Simulation summary

r²SCAN+rVV10 gives the Re(0001)/HfSiO4(101) interface a metal–substrate distance of 2.35 Å.
r²SCAN+rVV10 predicts that CuAu(101) on SnO2(101) (rutile structure) has a metal–substrate distance of 1.71 Å.
r²SCAN+rVV10 gives the Pd(001)/BaWO4(001) interface a metal–substrate distance of 2.11 Å.
r²SCAN+rVV10 predicts that the Pd(111)/Sr-terminated SrSnO3(010) interface has a metal–substrate distance of 2.38 Å.
r²SCAN+rVV10 gives TiN(001) on CeO2(110) (fluorite structure) a metal–substrate distance of 1.96 Å.
r²SCAN+rVV10 predicts that the Cr(110)/PbWO4(101) interface has a metal–substrate distance of 1.27 Å.
r²SCAN+rVV10 gives Al3Sc(111) on BN(0001) (layered boron nitride structure) a metal–substrate distance of 3.75 Å.
r²SCAN+rVV10 gives the Cr(110)/Ta-terminated Ta2B(001) interface a metal–substrate distance of 2.40 Å.
r²SCAN+rVV10 gives the Ir(001)/HfSi2(111) interface a metal–substrate distance of 1.22 Å.
r²SCAN+rVV10 predicts that the Pt3Sn(111)/rutile-type GeO2(110) interface has a metal–substrate distance of 2.02 Å.
r²SCAN+rVV10 predicts that Pt(001) on ZrO2(001) (baddeleyite structure) has a metal–substrate distance of 1.51 Å.
r²SCAN+rVV10 predicts that the Tl(0001)/ZnO(11−20) interface has a metal–substrate distance of 2.42 Å.